Computed values

GGA-PBEsol gives tetragonal Sr2CoVO6 (#123) a ρ of 5.784 g/cc, an average nearest-neighbor distance of 2.026 Å, a cell length a of 3.808 Å, a c of 7.544 Å and an average distance from the Co site to its 6 nearest neighbors of 1.915 Å.

GGA-PBE predicts that orthorhombic Ga3PAsSb (#44) has a ρ of 4.899 g/cc, an average nearest-neighbor distance of 2.493 Å, a cell length a of 4.120 Å, a length of lattice vector b of 4.121 Å, a c of 17.44 Å and an average distance from the Ga site to its 4 nearest neighbors of 2.523 Å.

GGA-PBEsol predicts that B2 AuMg (Pm-3m) has a ρ of 10.65 g/cc, an average nearest-neighbor distance of 2.819 Å, a cell length a of 3.255 Å and an average distance from the Mg site to its 8 nearest neighbors of 2.819 Å. Measurements on it find a = 3.266 Å (CsCl type (B2)).

r²SCAN gives SiGe5P8 (Pm) a ρ of 3.331 g/cc, an average nearest-neighbor distance of 2.298 Å, a cell length a of 9.848 Å, a length of lattice vector b of 3.750 Å, a c of 9.892 Å and an interaxial angle β in the conventional cell of 119.3 degrees.

GGA-PBE predicts that orthorhombic ordered Sn0.5Ge0.5Se2 (#65) has a ρ of 5.251 g/cc, an average nearest-neighbor distance of 2.633 Å, a cell length a of 9.005 Å, a length of lattice vector b of 9.057 Å, a c of 3.934 Å and an average distance from the Se site to its 3 nearest neighbors of 2.677 Å.

r²SCAN gives B2Al3P4As (R3m) a ρ of 2.870 g/cc, an average nearest-neighbor distance of 2.169 Å, a cell length a of 3.636 Å, a c of 45.68 Å and an average distance from the B site to its 4 nearest neighbors of 2.146 Å.

GGA-PBEsol predicts that Pt2Co3Ni3 (P4mm) has a ρ of 13.20 g/cc, an average nearest-neighbor distance of 2.533 Å, a cell length a of 3.599 Å, a c of 7.214 Å and an average distance from the Pt site to its 12 nearest neighbors of 2.547 Å.

GGA-PBE gives monoclinic HfSe2O6 (#14) a ρ of 4.721 g/cc, an average nearest-neighbor distance of 1.757 Å, a cell length a of 5.101 Å, a length of lattice vector b of 8.846 Å, a c of 7.312 Å and an interaxial angle β in the conventional cell of 112.8 degrees.

r²SCAN predicts that trigonal Zr2AgCu3 (#156) has a ρ of 8.034 g/cc, an average nearest-neighbor distance of 2.700 Å, a cell length a of 2.934 Å, a c of 13.33 Å and an average distance from the Zr site to its 12 nearest neighbors of 2.917 Å.

rVV10 predicts that WTiS2Te2 (P-6m2) has a ρ of 6.786 g/cc, an average nearest-neighbor distance of 2.637 Å, a cell length a of 3.360 Å, a c of 13.79 Å and an average distance from the Ti site to its 6 nearest neighbors of 2.799 Å.

GGA-PBEsol predicts that 2H-silicon carbide (at 12 GPa, starting from the wurtzite structure) has a ρ of 3.383 g/cc, an average nearest-neighbor distance of 1.853 Å and a minimum nearest-neighbour distance for Si of 1.853 Å. Measurements on SiC (2H wurtzite, P63mc) at ambient pressure find a density of 3.2 g/cm³ (single crystal, X-ray density, X-ray diffraction).

PBE+D3(BJ) gives trigonal TaWS3Se (#156) a ρ of 8.002 g/cc, an average nearest-neighbor distance of 2.457 Å, a cell length a of 3.260 Å, a c of 12.18 Å and an average distance from the W site to its 6 nearest neighbors of 2.478 Å.

GGA-PBEsol gives Zr2N2S (Immm) a ρ of 4.817 g/cc, an average nearest-neighbor distance of 2.236 Å, a cell length a of 3.530 Å, a length of lattice vector b of 4.125 Å, a c of 11.48 Å and an average distance from the Zr site to its 4 nearest neighbors of 2.136 Å.

r²SCAN predicts that NbTaCSi (R3m) has a ρ of 9.227 g/cc, an average nearest-neighbor distance of 2.319 Å, a cell length a of 3.170 Å, a c of 19.48 Å and an average distance from the Nb site to its 3 nearest neighbors of 2.190 Å.

GGA-PBEsol gives Hg4TeSeS2 (Fmm2) a ρ of 9.094 g/cc, an average nearest-neighbor distance of 2.666 Å, a cell length a of 7.099 Å, a length of lattice vector b of 8.742 Å, a c of 12.63 Å and a d_avg (Hg site to first-shell neighbours) of 3.122 Å.

DFT-LDA gives tetragonal RbLi2SrSe4 (#107) a ρ of 4.559 g/cc, an average nearest-neighbor distance of 2.744 Å, a cell length a of 4.001 Å, a c of 22.89 Å and an average distance from the Sr site to its 12 nearest neighbors of 3.264 Å.